Calculated properties

1. Al₂CS (space group P4̄m2, #115): B3LYP calculated E_g (direct) 2.877 eV